Computed values

At the r2SCAN meta-GGA level, Co4 Ge1 Nb9 (No. 140) shows a Nb 4d contribution to N(E_F) in states per eV per Nb atom of 0.68, a Co 3d contribution to N(E_F) in states per eV per Co atom of 0.77, a Ge 4s contribution to N(E_F) in states per eV per Ge atom of 0.012 and a Ge 4p contribution to N(E_F) in states per eV per Ge atom of 0.12.
At the r2SCAN meta-GGA level, Cu5 Rh4 (No. 139) shows a Rh 4d contribution to N(E_F) in states per eV per Rh atom of 1.83 and a Cu 3d contribution to N(E_F) in states per eV per Cu atom of 0.33.